Simulation summary

Formula  System  Method  Remark  Result
amorphous hydrogenated silicon carbonitride (a-SiCN:H) containing 39 at.% hydrogen (Si36N22C28H54 model)  reaction Si-N + NH3 → Si-NH2 + H-N of one molecule with one Si-N bond, at one 1.77 Å bond picked for a low transition state, with the attacked Si bonded to 2 N and 2 C, and the leaving N to 1 H and 2 Si at angles of 116° and 118° to the bond  r²SCAN on r²SCAN+rVV10 geometries  barely checked against measurements; the glass is a bond-switching model; probably about 0.2 eV too low, to judge by coupled cluster on molecules  barrier height ΔE‡ relative to the infinitely separated molecule and glass 0.95 eV; transition-state energy above the molecule's lowest state beside the bond 1.20 eV
pristine W(110)  reaction Hf(NMe2)4 → C8H23HfN4* + H* (by C-H scission; Hf(NMe2)4 = tetrakis(dimethylamido)hafnium) at a full inhibitor layer of benzotriazole (bound by benzotriazole → C6H5N3*; 2.0 per nm²), less one molecule per cell,, 1.48 nm² cell  rev-vdW-DF2//r²SCAN+rVV10  not checked against measurements  TS energy relative to separated reactants -1.40 eV; transition-state energy relative to the adsorbed state 0.43 eV; inhibitor-induced shift in transition-state energy (inhibited minus uninhibited surface, each at its best site) 1.64 eV; final-state energy with products adsorbed, relative to reactants at infinite separation -2.52 eV
pristine C54-TiSi2(001)  reaction HfCl4 → HfCl3* + Cl* at a full inhibitor layer of acetic acid (bound by AcOH → C2H3O2* + H*; 3.2 per nm²), 1.57 nm² cell  rev-vdW-DF2//r²SCAN+rVV10  not checked against measurements; from a constrained structure, not a true saddle; the slab has a lower form  TS energy relative to separated reactants -0.97 eV; transition-state energy relative to the adsorbed state 0.47 eV; inhibitor-induced shift in transition-state energy (inhibited minus uninhibited surface, each at its best site) 2.25 eV
pristine Cu(111)  reaction [C5H7O2]* + AlMe2(OiPr) → Me* + [C5H7O2]AlMe(OiPr)* (AlMe2(OiPr) = isopropoxodimethylaluminium) at a full inhibitor layer of acetylacetone (enol) (bound by Hacac → C5H7O2* + ½ H2; 2.7 per nm²), 1.48 nm² cell  rev-vdW-DF2//r²SCAN+rVV10  not checked against measurements; from a constrained structure, not a true saddle  TS energy relative to separated reactants -1.06 eV; transition-state energy relative to the adsorbed state 0.06 eV
methyl-functionalized amorphous SiO2 (model of SiOCH) with 2.8 Si-CH3/nm² and 1.4 OH/nm²  reaction Ru(tmm)(CO)3 → Ru(tmm)(CO)2* + CO (Ru(tmm)(CO)3 = tricarbonyl(trimethylenemethane)ruthenium) at a full inhibitor layer of butyltrihydroxysilane (bound by Si(nBu)(OH)3 → SiC4H11O3* + H*; 2.8 per nm²), 1.45 nm² cell  HSE06-D3(BJ)//r²SCAN+rVV10  not checked against measurements; a surface atom is drawn up, over an unknown barrier; an unconfirmed saddle; one patch of a glass that a learned potential made; the slab may have a lower form  TS energy relative to separated reactants 1.59 eV; transition-state energy relative to the adsorbed state 2.18 eV; inhibitor-induced shift in transition-state energy (inhibited minus uninhibited surface, each at its best site) 0.44 eV
pristine Ru(0001)  reaction HfCp(NMe2)3 → C11H22HfN3* + H* (by C-H scission; HfCp(NMe2)3 = (cyclopentadienyl)tris(dimethylamido)hafnium) at a full inhibitor layer of 3-hexyne (bound by hexyne → C6H9* + ½ H2; 3.2 per nm²), less one molecule per cell,, 1.57 nm² cell  r²SCAN+rVV10  not checked against measurements  TS energy relative to separated reactants 0.26 eV; transition-state energy relative to the adsorbed state 1.03 eV; inhibitor-induced shift in transition-state energy (inhibited minus uninhibited surface, each at its best site) 3.31 eV; final-state energy with products adsorbed, relative to reactants at infinite separation -0.28 eV
amorphous Al2O3 surface with an OH density of 7.2 nm⁻²  reaction O-H* + MoO2Cl2 → O-MoO2Cl* + HCl at a full inhibitor layer of bis(dimethylamino)dimethylsilane (bound by SiMe2(NMe2)2 + H* → SiC4H12N* + C2H7N; 1.8 per nm²), less one molecule per cell,, 1.11 nm² cell  rev-vdW-DF2//r²SCAN+rVV10  not checked against measurements; one patch of a glass that a learned potential made; the slab has a lower form  TS energy relative to separated reactants -0.59 eV; transition-state energy relative to the adsorbed state 0.65 eV; final-state energy with products adsorbed, relative to reactants at infinite separation -1.14 eV; net reaction energy with reactants and products at infinite separation -0.69 eV
amorphous Si3N4 with 4.3×10¹⁴ cm⁻² NH2 and 4.3×10¹⁴ cm⁻² NH  reaction N-H* + WF6 → N-WF5* + HF at a full inhibitor layer of acetic acid (bound by AcOH + NH2* → C2H3O2* + NH3; 4.3 per nm²), less one molecule per cell,, 1.16 nm² cell  optB88-vdW//r²SCAN+rVV10  not checked against measurements; its edge-sharing tetrahedra may be unusually reactive; one patch of a glass that a learned potential made; the slab has a lower form  TS energy relative to separated reactants 0.50 eV; transition-state energy relative to the adsorbed state 1.22 eV; inhibitor-induced shift in transition-state energy (inhibited minus uninhibited surface, each at its best site) 0.99 eV; final-state energy with products adsorbed, relative to reactants at infinite separation -0.91 eV; net reaction energy with reactants and products at infinite separation -0.24 eV
amorphous HfO2 with 6.7 OH per nm²  reaction [C5H13O2Si]* + HfCp(NMe2)3 → NMe2* + [C5H13O2Si]Hf(C5H5)(NMe2)2* (HfCp(NMe2)3 = (cyclopentadienyl)tris(dimethylamido)hafnium) at a full inhibitor layer of trimethoxy(propyl)silane (bound by Si(nPr)(OMe)3 + H* → SiC5H13O2* + CH4O; 2.5 per nm²), 1.19 nm² cell  HSE06-D3(BJ)//r²SCAN+rVV10  not checked against measurements; from a constrained structure, not a true saddle; one patch of a glass that a learned potential made  TS energy relative to separated reactants 2.54 eV; transition-state energy relative to the adsorbed state 3.27 eV
Cl/Ge(001)-(2×1), Cl-covered everywhere but the reaction site  reaction SiH4(g) → SiH3* + H* (dissociative adsorption) at the two atoms of one dimer (bare Ge and bare Ge), 2.56 nm² cell  HSE06-D3(BJ)//r²SCAN+rVV10 with a ωB97M-V cluster correction  r2SCAN+rVV10 missed its lab check on barriers  transition state energy with respect to the isolated reactants 0.19 eV; ΔE‡_rev 1.99 eV
bare TiN(100) surface  reaction [C6H5S]* + Ru(EtCp)2 → EtCp* + [C6H5S]Ru(EtCp) (Ru(EtCp)2 = bis(ethylcyclopentadienyl)ruthenium) at a full inhibitor layer of benzenethiol (bound by PhSH → C6H5S* + ½ H2; 2.8 per nm²), less one molecule per cell,, 1.78 nm² cell  rev-vdW-DF2//r²SCAN+rVV10  not checked against measurements; a lower path may exist; from a constrained structure, not a true saddle  TS energy relative to separated reactants 2.24 eV
hydroxylated m-ZrO2(-111) with 4.5 bridging OH/nm²  reaction O-H* + Mo(NMe2)4 → O-Mo(NMe2)3* + HNMe2 (Mo(NMe2)4 = tetrakis(dimethylamido)molybdenum), 1.33 nm² cell  ωB97M-V//r²SCAN+rVV10  r2SCAN+rVV10 missed its lab check on barriers; a lower path may exist; its electronic state is in doubt  TS energy relative to separated reactants -1.08 eV
Zr2Al2O7 in the amorphous state  reaction Al-O + NH3 → Al-NH2 + H-O of one molecule with one Al-O bond, lowest found in a search over such bonds  r²SCAN on r²SCAN+rVV10 geometries  barely checked against measurements; a learned potential made the glass; probably about 0.2 eV too low, to judge by coupled cluster on molecules; the search is unsure in glasses with a metal; the attacked bond doesn't fully break  barrier height ΔE‡ relative to the infinitely separated molecule and glass 1.32 eV
Si-rich hydrogenated amorphous silicon nitride (a-SiN:H, 13 at.% H, Si52N56H16 supercell)  reaction Si-H + HF → Si-F + H2 of one molecule with one Si-H bond, at one 1.49 Å bond picked for a low transition state, with the attacked Si bonded to 1 H, 2 N and 1 Si, and the leaving H to 1 Si  PBE0-D3(BJ) on r²SCAN+rVV10 geometries  barely checked against measurements; the glass is a bond-switching model; probably about 0.2 eV too low, to judge by coupled cluster on molecules  barrier height ΔE‡ relative to the infinitely separated molecule and glass 0.66 eV; transition-state energy above the molecule's lowest state beside the bond 1.21 eV
Si28B6P4O75 model of BPSG with three B and two P for every 14 Si  reaction Si-O + H2O → Si-OH + H-O of one molecule with one Si-O bond, at one 1.61 Å bond picked as typical, with the attacked Si bonded to 4 O, and the leaving O to 2 Si at an angle of 144° to the bond  r²SCAN+rVV10  barely checked against measurements; the glass is a bond-switching model; probably about 0.2 eV too low, to judge by coupled cluster on molecules  barrier height ΔE‡ relative to the infinitely separated molecule and glass 1.26 eV